DFT results

crystal, symmetry, case, functional, remark, result
theta-Al2O3, -, "H–H complex (H(i)–H(i)), charge 0, Cs symmetry, local vibrational mode: the 2nd highest of 5, mainly a rattling of the whole H2 molecule", r²SCAN, -, ω_harm 1290 1/cm
monoclinic HfO2, P21/c, "Si on Hf's site next to a vacancy of Hf, charge -4, C1 symmetry, local vibrational mode: the highest of 3", HSE06 at r²SCAN's lattice, "its lab check passed, but had no case like this", ω_harm 1113 1/cm
amorphous SiO2 with 4.1 OH/nm², -, "band of the antisymmetric C-H stretch of CH2 bonded to C and Si (mixed with the antisymmetric C-H stretch of CH2 bonded to two C; one mode per cell) at the reacting site after the step O-H* + Si(nPr)Cl3 → O-Si(nPr)Cl2* + HCl, cell area 1.5 nm²", r²SCAN+rVV10, "such values missed their lab check in r2SCAN+rVV10; one small patch, and a learned potential made the glass; the product may have lower forms", harmonic vibrational wavenumber ν̃ 3058 1/cm; anharmonicity-corrected wavenumber (Morse model) 2929 1/cm; harmonic wavenumber with deuterium substituted for hydrogen 2263 1/cm
otherwise H-covered Si0.25Ge0.75(001)-2×1, -, "band of the Si-Ge stretch of GeH3 bonded to Si (mixed with the motion of the slab's own bonds; 2 modes per cell) at the reacting site after the step Ge2H6(g) → GeH3* + GeH3* (at the two atoms of one dimer (bare Si and bare Si)), 2.5 nm² cell", rev-vdW-DF2, the product may have lower forms, intensity-weighted mean harmonic frequency 398 1/cm
Si, -, "H–Se complex (H(i)–Se(Si)), charge 0, C3v symmetry, local vibrational mode: the 2nd highest of 2, a bend or wag of H across its bond to Si, 2-fold degenerate", r²SCAN, a nearby empty level may soften the modes too much, ω_harm 801 1/cm; harmonic frequency calculated in the 64-atom host supercell with one k-point 826 1/cm; harmonic frequency with the defect's H replaced by D 573 1/cm
gaseous CoCl(OH)⁻, -, "triplet, anion of: chloro(hydroxo)cobalt", ωB97X-D3(BJ), -, "harmonic frequency ω_1 (of 6 modes, lowest first) 119 1/cm; harmonic frequency ω_2 (of 6 modes, lowest first) 131 1/cm; harmonic frequency ω_3 (of 6 modes, lowest first) 323 1/cm; harmonic frequency ω_4 (of 6 modes, lowest first) 567 1/cm; harmonic frequency ω_5 (of 6 modes, lowest first) 622 1/cm; harmonic frequency ω_6 (of 6 modes, lowest first) 3869 1/cm"
clean Ru(0001), -, "band of the bend of CH bonded to two C and Ru (the 6th highest in wavenumber of 7 such; 2 modes per cell) at the reacting site after the step aniline → NHPh* + H* (aniline dissociates at a bond to H), cell area 1.0 nm²", r²SCAN+rVV10, such values missed their lab check in r2SCAN+rVV10; the product may have lower forms, intensity-weighted mean harmonic frequency 880 1/cm; harmonic wavenumber with deuterium substituted for hydrogen 692 1/cm
H-terminated Ge(100)-(2×1) (one H per dimer atom), -, "band of the rock of CH3 bonded to C (mixed with the rock of CH3 bonded to N; the highest in wavenumber of 4 such; 3 modes per cell) at the reacting site after the step Ge-H* + Hf(NEtMe)4 → Ge-Hf(NEtMe)3* + HNEtMe, cell area 1.3 nm²", rev-vdW-DF2, the product may have lower forms, intensity-weighted mean harmonic frequency 1049 1/cm
Si2N2O, "Cmc21, No. 36", "H–P complex (H(i)–P(Si)), charge 0, C1 symmetry, local vibrational mode: the highest of 4, mainly a stretch of P-H", RPBE at r²SCAN's lattice, -, ω_harm 2319 1/cm
CdTe, -, "H–As complex (H(i)–As(Te)), charge 0, C3v symmetry, local vibrational mode: the 3rd highest of 3, mostly of atoms other than the defect's H, 2-fold degenerate", r²SCAN, -, ω_harm 203 1/cm; harmonic frequency calculated in the 64-atom host supercell with one k-point 199 1/cm; harmonic frequency with the defect's H replaced by D 201 1/cm
4H-SiC, -, "N–Ti complex (N(i)–Ti(Si)), 4H polytype, charge -1, Cs symmetry, local vibrational mode: the 3rd highest of 4, mostly of atoms other than the defect's N", HSE06 at r²SCAN's lattice, -, ω_harm 1018 1/cm
zinc-blende InP, F-43m, "P on In's site next to Si on In's site, charge +1, Cs symmetry, local vibrational mode: the 3rd highest of 10 found about its light atoms", RPBE at r²SCAN's lattice, "the defect has a further local mode, which wasn't calculated; further local modes may be missing", harmonic frequency calculated in the 64-atom host supercell with one k-point 400 1/cm
InGaZnO4, P2/m, "interstitial N, Ga and Zn ordered in rows, charge +2, C1 symmetry, local vibrational mode: the highest of 3 found about its light atoms", HSE06 at r²SCAN's lattice, "its lab check passed, but had no case like this; further local modes may be missing", ω_harm 1246 1/cm
monoclinic ZrO2, "P21/c, No. 14", "O–Hf complex (O(i)–Hf(Zr)), charge +2, C1 symmetry, local vibrational mode: the only one", RPBE at r²SCAN's lattice, "its lab check passed, but had no case like this; may lie within the host's longitudinal optical band", ω_harm 790 1/cm
h-BN, -, "H–vacancy complex (H(i)–Vac(N)), at the measured lattice, charge 0, Cs symmetry, local vibrational mode: the only one, mainly a stretch of B-H", RPBE, -, ω_harm 2634 1/cm
GaN, -, "N–H complex (N(i)–H(i)), charge 0, C1 symmetry, local vibrational mode: the highest of 8, mainly a stretch of N-H", HSE06 at r²SCAN's lattice, -, ω_harm 3323 1/cm
gaseous SrI2⁻, -, "doublet, anion of: strontium diiodide", ωB97X-D3(BJ), -, "harmonic frequency ω_1 (of 3 modes, lowest first) 33 1/cm; harmonic frequency ω_2 (of 3 modes, lowest first) 137 1/cm; harmonic frequency ω_3 (of 3 modes, lowest first) 180 1/cm"
gaseous ClF2⁻, -, "singlet, anion of: chlorine difluoride", ωB97X-D3(BJ), -, "harmonic frequency ω_1 (of 4 modes, lowest first) 295 1/cm; harmonic frequency ω_2 (of 4 modes, lowest first) 295 1/cm; harmonic frequency ω_3 (of 4 modes, lowest first) 451 1/cm; harmonic frequency ω_4 (of 4 modes, lowest first) 466 1/cm"
β-Si3N4(0001) surface terminated with 6.0 NH2 and 6.0 NH per nm², -, "band of the bend of CH bonded to two C and Hf (mixed with the C-C stretch of CH bonded to two C and Hf; the 3rd highest in wavenumber of 5 such; 2 modes per cell) at the reacting site after the step N-H* + HfCp(NMe2)3 → N-Hf(C5H5)(NMe2)2* + HNMe2, cell area 1.5 nm²", GGA-PBEsol, such values missed their lab check in r2SCAN+rVV10; the product may have lower forms, intensity-weighted mean harmonic frequency 1001 1/cm
AlN(10-10) with NH2 and H coadsorbed one per site on all first-layer Al and N atoms respectively, -, "band of the antisymmetric N-H stretch of weakly hydrogen-bonded NH2 bonded to Al (6 modes per cell), cell area 0.9 nm²", GGA-PBEsol, -, intensity-weighted mean harmonic frequency 3466 1/cm
gaseous AlOF2⁻, -, "singlet, anion of: difluorooxoaluminium", ωB97X-D3(BJ), -, "harmonic frequency ω_1 (of 6 modes, lowest first) 277 1/cm; harmonic frequency ω_2 (of 6 modes, lowest first) 278 1/cm; harmonic frequency ω_3 (of 6 modes, lowest first) 325 1/cm; harmonic frequency ω_4 (of 6 modes, lowest first) 650 1/cm; harmonic frequency ω_5 (of 6 modes, lowest first) 756 1/cm; harmonic frequency ω_6 (of 6 modes, lowest first) 1055 1/cm"
gaseous XeF2⁺, -, "doublet, cation of: xenon difluoride", ωB97X-D3(BJ), -, "harmonic frequency ω_1 (of 3 modes, lowest first) 177 1/cm; harmonic frequency ω_2 (of 3 modes, lowest first) 540 1/cm; harmonic frequency ω_3 (of 3 modes, lowest first) 582 1/cm"
gaseous ZrH3⁻, -, "triplet, anion of: zirconium trihydride", ωB97X-D3(BJ), a ground state's spin is unsure, "harmonic frequency ω_1 (of 6 modes, lowest first) 194 1/cm; harmonic frequency ω_2 (of 6 modes, lowest first) 332 1/cm; harmonic frequency ω_3 (of 6 modes, lowest first) 464 1/cm; harmonic frequency ω_4 (of 6 modes, lowest first) 1313 1/cm; harmonic frequency ω_5 (of 6 modes, lowest first) 1327 1/cm; harmonic frequency ω_6 (of 6 modes, lowest first) 1422 1/cm"
clean Si0.5Ge0.5(001)-2×1, -, "band of the bend of SiH bonded to two Cl and Si (the higher in wavenumber of 2 such; one mode per cell) at the reacting site after the step SiH2Cl2(g) → SiHCl2* + H* (at the two atoms of one dimer (bare Si and bare Si)), 2.5 nm² cell", rev-vdW-DF2, the product may have lower forms, harmonic vibrational wavenumber ν̃ 744 1/cm